Calculated properties

| Crystal | System | Functional | Remark | Result |
|---|---|---|---|---|
| SiH(CH3)3* → SiH(CH3)2* + CH3* on Ru(0001) | - | optB88-vdW//rev-vdW-DF2 | not checked against measurements | reaction energy for separately adsorbed reactants and products -1.54 eV |
| amorphous Si3N4 surface with 4.3 NH2 nm⁻² and 4.3 NH nm⁻² | reaction N-H* + TiBr4 → N-TiBr3* + HBr, A = 1.16 nm² per cell | ωB97M-V//r2SCAN+rVV10 | not checked against measurements; its edge-sharing tetrahedra may be unusually reactive; one patch of a glass that a learned potential made; the slab has a lower form | energy of the separated products relative to the separated reactants -0.53 eV |
| clean Mo(110) surface | reaction MoCl5 → MoCl4* + Cl* at a full inhibitor layer of diethyl sulfide (bound by Et2S → C2H5S* + C2H5*; 2.6 per nm²), less one molecule per cell,, A = 1.54 nm² per cell | optB88-vdW//r2SCAN+rVV10 | not checked against measurements; its electronic state is in doubt; the inhibitors move aside, over an unknown barrier; the reference layer relaxed to a lower form | energy change of reaction from isolated reactants to adsorbed products -6.10 eV |
| the reaction Ir(hfac)(CO)* → Ir(CO)* + hfac* on Ir(211) | hfac: hexafluoroacetylacetonate | RPBE//rev-vdW-DF2 | this method puts whole depositions too far uphill | reaction energy for separately adsorbed reactants and products -0.86 eV |